First-principles data

## wurtzite HgS [P63mc], (11-20) surface, 4.2 Å film
rSCAN results
valence band maximum below the vacuum level: 5.89 eV
measured: HgS (phase not stated): ionisation energy = 5.9 eV (photoelectric threshold)

## BiSbTe₃, 2D form
PBE+rVV10L results
valence band maximum below the vacuum level: 5.12 eV

## wurtzite aluminium nitride, (101̄0) face, 16.3 Å film
optB86b-vdW results
valence band maximum below the vacuum level: 5.78 eV
measured: AlN (P63mc): ionisation energy = 9.5 eV (air-exposed epitaxial film, unchanged after sputter and anneal, synchrotron ARUPS)

## ordered In₀.₂₅Ga₀.₇₅Se [#8], 2D form, 1 layer
PBE+D3(BJ) results
remark: doubtful
valence band maximum below the vacuum level: 5.92 eV

## antifluorite dilithium telluride [#225], (111) face, 7.4 Å film
PBEsol results
valence band maximum below the vacuum level: 4.63 eV

## t-barium tin tetrafluoride, 2D form, 2 layers
HSE06@PBE results
valence band maximum below the vacuum level: 6.31 eV

## CsAgCl2 [Cmcm], (001) surface, 11.6 Å film
HSE06@PBE results
valence band maximum below the vacuum level: 6.66 eV

## SrCd₂As₂ [#164], (0001) face, 14.7 Å film
revTPSS results
valence band maximum below the vacuum level: 4.05 eV

## anatase-type zirconium oxide, (110) face, 4.2 Å film
LDA results
valence band maximum below the vacuum level: 5.53 eV

## BiSbSeTe₂ [#160], 2D form, 3 layers
PBE+D4 results
remark: doubtful
valence band maximum below the vacuum level: 4.92 eV

## SnSSe [#6], 2D form, 1 layer
HSE06@PBE results
valence band maximum below the vacuum level: 6.60 eV

## lithium gallium sulfide [#122], (110) face, 6.0 Å film
PBE results
valence band maximum below the vacuum level: 6.16 eV

## ordered Sn₀.₅Si₀.₅O₂ [#65], (010) face, 12.9 Å film
PBEsol results
valence band maximum below the vacuum level: 7.31 eV

## ordered Mg₀.₆Zn₀.₄O [#12], (100) face, 17.3 Å film
PBE results
valence band maximum below the vacuum level: 4.13 eV

## wurtzite aluminium phosphide [#186], (101̄0) face, 10.0 Å film
LDA results
valence band maximum below the vacuum level: 5.82 eV

## indium(III) nitride [#216], (110) face, 7.1 Å film
r2SCAN results
valence band maximum below the vacuum level: 5.39 eV

## magnesia, (001) surface slab, about 10 Å thick, with Ge for the outermost Mg
r2SCAN results
valence band maximum below the vacuum level: 5.33 eV

## ordered Ga₀.₇₅Al₀.₂₅N [#156], (112̄0) face, 4.7 Å film
rev-vdW-DF2 results
valence band maximum below the vacuum level: 5.74 eV

## 2H-tungsten telluride, 2D form, 2 layers
HSE06@PBE results
valence band maximum below the vacuum level: 4.65 eV

## Sc₂CS [#156], (112̄0) face, 5.7 Å film
PBEsol results
valence band maximum below the vacuum level: 3.29 eV

## Ca₃BN₃ [#123], (110) face, 10.1 Å film
optB88-vdW results
valence band maximum below the vacuum level: 2.66 eV

## zinc dichloride [#33], (010) face, 7.8 Å film
HSE06@PBE results
valence band maximum below the vacuum level: 8.64 eV

## chalcopyrite AGS, (110) face, 4.0 Å film
HSE06@PBE results
valence band maximum below the vacuum level: 7.06 eV

## InGaAlP3 [Imm2], (010) surface, 4.0 Å film
optB88-vdW results
valence band maximum below the vacuum level: 5.57 eV